rev-vdW-DF2//r2SCAN+rVV10 predicts that SiH3(NMe2) adsorbed on AlN(0001), with OH on three in four of the top Al atoms and H2O on the rest (coverage 1.00 per nm², reacted: SiC2H10N (with H from the surface, unbound)) (remark: not checked against measurements; the slab has an unscreened polarization field; the surface is metastable, as it has a lower form; other products may be lower) has an E_ads for reactive adsorption from the gas phase (negative if exothermic) of -0.55 eV.

rev-vdW-DF2//r2SCAN+rVV10 predicts that HBr adsorbed on α-cristobalite SiO2(101) with 4.9 NH2 per nm² (coverage 0.61 per nm², reacted: split into Br (unbound) and H (on N), 1 Br-H bond opened) (remark: not checked against measurements; the surface is metastable, as it has a lower form; other products may be lower) has an E_ads for reactive adsorption from the gas phase (negative if exothermic) of -0.86 eV.

RPBE-D3//r2SCAN+rVV10 gives SiMe3(NMe2) adsorbed on GaAs(110), with one OH on each top Ga and one H on each top As (coverage 0.74 per nm², reacted: SiC5H16N (with H from the surface, unbound)) (remark: not checked against measurements; the surface is metastable, as it has a lower form; other products may be lower) an E_ads for reactive adsorption from the gas phase (negative if exothermic) of -1.46 eV.

ωB97M-V//r2SCAN+rVV10 gives clean alpha-phase Al₂O₃(11̄02) substrate after HBr adsorption (coverage 0.82 per nm², reacted: split into Br (on Al) and H (on O), 1 Br-H bond opened) (remark: not checked against measurements; other products may be lower) an E_ads for reactive adsorption from the gas phase (negative if exothermic) of -2.04 eV.

rev-vdW-DF2 gives SiMe3(NMe2) adsorbed on bare Ru(10-10) (coverage 1.09 per nm², reacted: split into SiC4H12N (on Ru) and CH3 (on Ru), 1 Si-C bond opened) (remark: the same calculation in r2SCAN+rVV10 missed its lab check; other products may be lower) an E_ads for reactive adsorption from the gas phase (negative if exothermic) of -2.51 eV.

rev-vdW-DF2//r2SCAN+rVV10 gives acetylacetone (enol) adsorbed on bare amorphous HfO2 (coverage 0.84 per nm², reacted: split into C5H7O2 (on Hf) and H (on O), 1 O-H bond opened) (remark: not checked against measurements; one small patch, and a learned potential made the glass; other products may be lower) an E_ads for reactive adsorption from the gas phase (negative if exothermic) of -2.36 eV.

ωB97M-V//r2SCAN+rVV10 predicts that clean Si₀.₅Ge₀.₅(100)-p(2×2) with buckled dimers and adsorbed Si₂Cl₆ (coverage 0.82 per nm², reacted: split into Si2Cl5 (on Ge) and Cl (on Si), 1 Si-Cl bond opened) (remark: the same calculation in r2SCAN+rVV10 missed its lab check; one random arrangement of the alloy; other products may be lower) has an E_ads for reactive adsorption from the gas phase (negative if exothermic) of -2.78 eV.

rev-vdW-DF2 predicts that trimethylsilane adsorbed on the bare Pd(111) surface (coverage 0.95 per nm², reacted: split into SiC3H9 (on Pd) and H (on Pd), 1 Si-H bond opened) (remark: the same calculation in r2SCAN+rVV10 missed its lab check; other products may be lower) has an E_ads for reactive adsorption from the gas phase (negative if exothermic) of -1.87 eV.

RPBE-D3//r2SCAN+rVV10 gives SiH₃(NiPr₂) on an unpassivated rutile TiO₂(110) surface (coverage 0.87 per nm², reacted: its Si on 1 O, rearranged, and in the adsorbate 1 Si-H bond opened and 1 N-H bond formed) (remark: not checked against measurements; electrons probably enter the slab's conduction band, so it's sensitive to the cell and method; depends on the slab's thickness; other products may be lower) an E_ads for reactive adsorption from the gas phase (negative if exothermic) of -2.14 eV.

r2SCAN+rVV10 gives SiH₂Cl₂ on GaN(101̄0) where each outermost Ga holds one OH and each outermost N holds one H (coverage 1.01 per nm², reacted: split into SiOH3Cl (with OH from the surface, unbound) and Cl (on Ga), 1 Si-Cl bond opened) (remark: not checked against measurements; other products may be lower) an E_ads for reactive adsorption from the gas phase (negative if exothermic) of -1.50 eV.